{"formula": "dissociation of Si3H8* into SiH3SiHSiH3* and H* on the Si-terminated NiSi2(111) surface precovered with 15.6 Si atoms/nm²", "case": "in-plane cell area 1.15 nm²", "xc": "rev-vdW-DF2", "breaking Si-H bond distance at the TS [Å]": 1.75, "TS imaginary mode frequency with a frozen slab (absolute value) [cm-1]": 460, "net Bader charge of the adsorbate at the transition state [e]": -0.19, "ZPE(TS) − ZPE(reactant state) [eV]": -0.12}
{"formula": "Si2H6_ads + Cl_ads → SiH3SiH2_ads + HCl_ads on the Si-terminated tetragonal WSi2(112) surface pre-covered by 8.0 chlorine atoms per square nanometre", "case": "in-plane cell area 1.24 nm²", "xc": "rev-vdW-DF2", "remark": "the layer has a lower arrangement that the search missed; the barrier may be too high, as the path starts above the reactants' lowest state; the surface itself rearranges; the layer rearranges into a higher form than its reference, and a lower one may exist; may include a further rebuilding of the surface", "breaking Si-H bond distance at the TS [Å]": 1.79, "r(H···Cl) of the newly forming bond in the transition structure [Å]": 1.59, "TS imaginary mode frequency with a frozen slab (absolute value) [cm-1]": 723, "net Bader charge of the adsorbate at the transition state [e]": -0.15, "ZPE(TS) − ZPE(reactant state) [eV]": -0.08}
{"formula": "decomposition of SiH3I* into SiH2I* and H* over Ni/Si-terminated NiSi(010) (lattice constants ordered b < a < c)", "xc": "rev-vdW-DF2", "remark": "it probably has a faster way to split", "breaking Si-H bond distance at the TS [Å]": 2.15, "TS imaginary mode frequency with a frozen slab (absolute value) [cm-1]": 431, "net Bader charge of the adsorbate at the transition state [e]": -0.05, "ZPE(TS) − ZPE(reactant state) [eV]": -0.05}
{"formula": "SiH2I2(ad) → SiHI2(ad) + H(ad) on RuSi(110) (CsCl prototype, Ru/Si-terminated) with CO precoverage 6.2 nm⁻²", "case": "in-plane cell area 0.97 nm²", "xc": "rev-vdW-DF2", "breaking Si-H bond distance at the TS [Å]": 3.28, "TS imaginary mode frequency with a frozen slab (absolute value) [cm-1]": 383, "net Bader charge of the adsorbate at the transition state [e]": -0.32, "ZPE(TS) − ZPE(reactant state) [eV]": -0.02}